Simulation summary

Calculations on an O atom (bonded to 2 Ga and 2 Zn; 3.58 Å from the defect) at an O vacancy (charge 0; the missing O was bonded to 1 In, 2 Ga and 1 Zn; nearest metals In at 1.6 Å, Ga at 2.0 Å, Zn at 2.1 Å, Ga at 2.2 Å and Zn at 3.6 Å) in amorphous multicomponent oxide with In, Ga and Zn cations in a mole ratio of 1:3:2 with HSE06 on r²SCAN geometries (remark: such values missed their lab check; a learned potential made the glass) yield a quadrupole coupling C_Q of ¹⁷O of 3.08 MHz.

Calculations on vacancy-mediated vanadium diffusion in NbSi2 (space group P6222) (on the Nb sublattice, in a pair with one Nb vacancy) with r²SCAN yield a Bader charge of V (in the lowest state) of 0.91 e, a magnetic moment of V (in the lowest state) of 0 μB, a relaxation volume (in the lowest state) of -10.5 Å³, a shortest V-Si distance (in the lowest state) of 2.52 Å and a shortest V-Nb distance (in the lowest state) of 3.23 Å.

Calculations on the Hf–vacancy pair moving on the Al sublattice in theta-Al2O3 (space group C2/m) (path: the lowest for long-range travel along one line, charge -2) with PBEsol (remark: a rival form or path lies close; not checked against measurements) yield a migration volume (positive if pressure raises the barrier) of -0.4 Å³, a slope of the migration barrier with tensile biaxial strain in the (001) plane of 64 meV/% and a slope of the migration barrier with tensile strain under uniaxial stress along [100] of 9 meV/%.

With r²SCAN ΔSCF, we obtain for the metal atom (of those within 4 Å) whose 1s level changes most at an O vacancy (charge +2) in amorphous Ga-Zn oxide (Ga:Zn = 1:1) (remark: not checked against measurements; a learned potential made the glass; without the cell's charged background, about 0.2 eV higher per unit of positive charge; some sites include a lasting rearrangement of the glass) a core-level Ga 2p binding-energy shift (relative to its element's mean in the defect-free film, mean over 9 sites where that is Ga) of 0.83 eV, a core-level Ga 2p binding-energy shift (relative to its element's mean in the defect-free film, lowest of 9 sites where that is Ga) of 0.43 eV and a core-level Ga 2p binding-energy shift (relative to its element's mean in the defect-free film, highest of 9 sites where that is Ga) of 1.14 eV.

Calculations on Sn_W at the (211) twin boundary in C11b WSi2 (1 solute atom per 0.85 nm²) with PBEsol (remark: not checked against measurements) yield a segregation energy from a substitutional site in bulk WSi2 (negative if bound) (most stable site) of -2.36 eV.

With r²SCAN, we obtain for a vacant N site near the interface of Si3N4 on both polar faces of GaN (interface 1 (Si3N4 on Ga-polar GaN(0001)), 3.9 Å into the GaN) (remark: one site in one model; shallow levels aren't counted) a stable charge with the Fermi level at the VBM of GaN of 1 e and a stable charge with the Fermi level at the CBM of GaN of 0.00 e.

With r²SCAN-D4/SMD//B3LYP-D4, we obtain for the aqueous cleavage of the Si-Si bond of SiH(OSiH3)(SiH3)-SiH3 (a cluster model of silicon's native oxide) by acid hydrolysis with H3O⁺ (with 3 extra water molecules treated explicitly, 1 mol L⁻¹ etchant, direct pathway involving no adduct) (remark: this method missed its lab check; the change with temperature is unreliable; probably too high, as the hydronium must stay beside the bond) a log10 of the Eyring rate per bond in s⁻¹ (80 °C, 1 mol/L of etchant) of -12.0 and a log10 of the Eyring rate per bond in s⁻¹ (160 °C, 1 mol/L of etchant) of -9.3.

Calculations on Hg incorporated on the Ti sublattice in tetragonal SrTiO3 (q = -2) with r²SCAN (remark: such values missed their lab check, which had only other elements) yield an initial-state Ti 2p binding-energy shift from the perfect crystal (one atom 4.0 Å from the defect's centre) of -0.34 eV.

With rev-vdW-DF2, we obtain for the band of the Si-N stretch of NH2 bonded to Si (3 modes per cell) at the reacting site before the step N-H* + Si(nPr)Cl3 → N-Si(nPr)Cl2* + HCl on β-Si3N4(0001) with surface densities of 6.0 nm⁻² for NH2 and 6.0 nm⁻² for NH (slab model with a cell area of 1.5 nm²) a mean length of the stretching bonds of 1.741 Å.

With harmonic transition-state theory on optB88-vdW//rev-vdW-DF2, we obtain for Si3H8* → SiH3SiHSiH3* + H* over Si-terminated NiSi2(111) in the presence of 1.7 PF3 per nm² (periodic surface cell of 1.15 square nanometres) (remark: the same calculation in rev-vdW-DF2 missed its lab check on clean surfaces' barriers; an adsorbed state may be short-lived) a log10 of the backward rate constant in s⁻¹ (300 °C, per site at unit coverages) of -0.4.

Calculations on wurtzite GaN with Li on 12.5% of the cation sites and P on 12.5% of the cation sites (stress-free, one quasi-random Ga36Li6P6N48 cell, uniform polarization reversal through the layered hexagonal structure) with PBEsol (remark: not checked against measurements) yield a switching barrier of 335.2 meV per formula unit and an energy of the reversed state relative to the start, with the dopants left in place of 21.0 meV per formula unit.

Calculations on the reaction Ru(C2H5)Cp(CO)2(g) + 5/2 HCHO(g) → Ru(s) + 7/2 C2H2(g) + 9/2 CO(g) + 4 H2(g) with ωB97M(2) with measured sublimation enthalpies (remark: the same calculation in ωB97M-V missed its lab check) yield a reaction enthalpy at 298 K of 8.88 eV.

With r²SCAN ΔSCF on r²SCAN+rVV10 geometries, we obtain for an F atom (in a molecule with no bond to the surface; bonded to Cl; F-Cl 1.63 Å) of intact adsorbed ClF3 on fluorinated monoclinic HfO2(-111), with 18.3 F per nm² (coverage 0.76 per nm²) (remark: not checked against measurements; the surface is metastable, as it has a lower form; partly dissociated, with a bond stretched by over 18%; a bond of the surface opens; less sure, as electrons probably drifted into a level that the hole pulls down) a core-level F 1s binding-energy shift (relative to F bonded to Cl in gaseous ClF3, 1.71 Å from its heavy neighbour) of 1.52 eV and a final-state (screening) part of the F 1s shift (relative to F bonded to Cl in gaseous ClF3, 1.71 Å from its heavy neighbour) of -1.60 eV.

Calculations on the band of the Si-O stretch of OH bonded to Si (mixed with the bend of OH bonded to Si; motion of the slab's own bonds; 7 modes per cell) at the reacting site before the step O-H* + Si(nPr)(OMe)3 → O-Si(OMe)3* + C3H8 on α-cristobalite SiO2(101) surface with 4.9 single silanol groups per nm² (slab model with a cell area of 1.6 nm²) with rev-vdW-DF2 yield a mean length of the stretching bonds of 1.645 Å.

Calculations on an O atom (neighbours Ga at 1.88 Å (which has 5 O), Ga at 1.91 Å (6 O), Ga at 2.02 Å (5 O)) in amorphous multicomponent oxide with In, Ga and Zn cations in a mole ratio of 1:4:1 (defect-free, melt-quenched sample 1, broadened by 1 eV, energy scale aligned to the experimental peak of ZnO) with r²SCAN with a full core hole (remark: such values missed their lab check; a learned potential made the glass) yield an onset of the O K-edge absorption (where the cross-section reaches 0.25 Mb) of 532.30 eV, a centroid of the O K-edge absorption (over 528 to 548 eV) of 539.11 eV, a peak energy of the O K-edge absorption (1st of 2 peaks) of 534.0 eV and a peak energy of the O K-edge absorption (2nd of 2 peaks) of 542.1 eV.

With HSE06 (partly with r²SCAN force constants) + T-matrix, we obtain for Cr on Si's site in diamond cubic Si (space group Fd-3m) (neutral, 2 unpaired electrons) (remark: not checked against measurements; leaves out scattering by the defect's spin or reorientation; from a small supercell, whose images affect the defect strongly) a lowest resonant phonon-scattering frequency (sharp or broad, from the scattering phase shifts) of 2.6 THz.